Calculated properties

AMSET (r2SCAN's bands fitted to HSE06's, with spin-orbit coupling) gives MoSeS [P63mc, #186] (temperature: 300, bands: hse06, carriers: holes, doping: 19) a rate at which polar phonons scatter holes in the pure crystal at 300 K of 1.8 per ps and a Seebeck coefficient with 10¹⁹ holes per cm³ at 300 K by AMSET of 300 μV/K.
hybrid DFT (HSE06) predicts that Tl2BaTe2 [P-3m1] has a calculated band gap of 1.91 eV.